Calculated properties

MgAu₇Al₂ [Fmmm, no. 69], zinc dopant on a gold site (Zn_Au) (11-fold site), 1 in 21 by HSE06 hybrid DFT (remark: doubtful: it includes the strain energy of another functional's geometry) → ΔE_sub 0.27 eV
MoSi₇C₈ [I4̄m2, no. 119], germanium dopant on a silicon site (Ge_Si) (site 1 of 2), 1 in 14 by r2SCAN+D3(BJ)-ATM → ΔE_sub 1.31 eV
ScNi2Al [Fm-3m], Co substituting for Ni, 1 in 16 by GGA-PBEsol → ΔE_sub 0.31 eV
Mg₃CdSn₂O₈ [Imm2, no. 44], chlorine dopant on an oxygen site (Cl_O) (next to 1 Cd, 2 Mg and 1 Sn), 1 in 16 by PBEsol+D3 (remark: doubtful: it includes the strain energy of another functional's geometry) → ΔE_sub 2.45 eV
In₆AlAs₄Sb₃ [Cm, no. 8], tin dopant on an indium site (Sn_In) (site 3 of 6), 1 in 18 by r2SCAN+rVV10 (remark: doubtful) → ΔE_sub 0.91 eV
In6AsSb5 [P1], Pb substituting for In (site 3 of 6), 1 in 18 by r2SCAN+SOC (remark: doubtful: it includes the strain energy of another functional's geometry) → ΔE_sub 1.02 eV
orthorhombic InS [Pnnm, no. 58], scandium dopant on an indium site (Sc_In), 1 in 16 by r2SCAN meta-GGA (remark: doubtful: it includes the strain energy of another functional's geometry) → ΔE_sub -1.87 eV
Rh2NiZn4 [I4/mmm], Ga substituting for Zn, 1 in 16 by vdW-DF2 (remark: doubtful: it includes the strain energy of another functional's geometry) → ΔE_sub -0.20 eV
Ba₃In₂O₆ [I4/mmm, no. 139], thallium dopant on an indium site (Tl_In), 1 in 6 by r2SCAN meta-GGA → ΔE_sub 2.62 eV
Cs₃BP₂ [C2/c, no. 15], tin dopant on a phosphorus site (Sn_P), 1 in 8 by r2SCAN meta-GGA → ΔE_sub 2.31 eV
Na3InP2 [P21/c], Ge substituting for In (site 1 of 2), 1 in 8 by rSCAN (remark: doubtful: it includes the strain energy of another functional's geometry) → ΔE_sub 1.21 eV
TiS₃ [P2₁/m, no. 11], germanium dopant on a sulfur site (Ge_S) (site 2 of 3), 1 in 24 by r2SCAN+rVV10 (remark: doubtful: it includes the strain energy of another functional's geometry) → ΔE_sub 1.71 eV
ZrNbAlC [P6₃mc, no. 186], indium dopant on an aluminum site (In_Al), 1 in 8 by r2SCAN+SOC → ΔE_sub 0.07 eV
Pt₆AgIn [P4/mmm, no. 123], nickel dopant on a silver site (Ni_Ag), 1 in 4 by SevenNet-0 (machine-learned potential) → ΔE_sub -0.27 eV
Sc₂S₃ [Fddd, no. 70], cobalt dopant on a scandium site (Co_Sc) (site 2 of 2), 1 in 16 by DFT-LDA (remark: doubtful: it includes the strain energy of another functional's geometry) → ΔE_sub 5.69 eV
Ge, zinc at a substitutional site (Zn_Ge), 1 in 54 by MACE-MPA-0 (machine-learned potential) → ΔE_sub 0.42 eV
Zr₂TiGa₂ [C2/m, no. 12], molybdenum dopant on a titanium site (Mo_Ti), 1 in 7 by GGA-PBEsol → ΔE_sub 0.43 eV
A15 Nb₃In, gallium dopant on an indium site (Ga_In), 1 in 8 by HSE06 hybrid DFT → ΔE_sub -0.83 eV
Na₃Bi [P3̄c1, no. 165], silicon dopant on a bismuth site (Si_Bi), 1 in 6 by r2SCAN+D3(BJ)-ATM → ΔE_sub 2.69 eV
CoAl₅ [I4/mcm, no. 140], copper dopant on a cobalt site (Cu_Co), 1 in 4 by MS1 (remark: doubtful: it includes the strain energy of another functional's geometry) → ΔE_sub 1.03 eV
RhCo₈S₈ [I4/mmm, no. 139], nitrogen dopant on a sulfur site (N_S) (5-fold site), 1 in 16 by HSE06 hybrid DFT (remark: doubtful: this method may have relaxed the cell to another structure than the given one) → ΔE_sub 2.81 eV
WMoS₂Te₂ [R3m, no. 160], bismuth dopant on a sulfur site (Bi_S) (next to 3 Mo), 1 in 8 by mBEEF (remark: doubtful: it includes the strain energy of another functional's geometry) → ΔE_sub 2.07 eV
AgCuAl2 [P3m1], Zn substituting for Al (next to 3 Ag and 9 Al), 1 in 18 by PET-MAD-S 1.6 (machine-learned potential) → ΔE_sub 0.10 eV
Zr₄GaGe₇ [C2, no. 5], zinc dopant on a gallium site (Zn_Ga), 1 in 4 by r2SCAN+rVV10 → ΔE_sub 0.43 eV